Calculated properties

Within PET-OMat-S+D3(BJ) (machine-learned potential), Ag3AsS4 (space group I-42m) (remark: without LO-TO splitting) is found to have a top zone-centre optical mode of 352 cm^-1.
rhombohedral AgNa4Cl5 (space group #166) was studied in PET-MAD-S 1.6 (machine-learned potential) (remark: without LO-TO splitting), where its top zone-centre optical mode equals 252 cm^-1.
tetragonal In2Ni4Sr (space group #140) was studied in PBEsol (remark: without LO-TO splitting), where its top zone-centre optical mode equals 279 cm^-1.
Within PET-OMat-S (machine-learned potential), trigonal NiCo3Ru2 (space group #156) (remark: without LO-TO splitting) is found to have a top zone-centre optical mode of 282 cm^-1.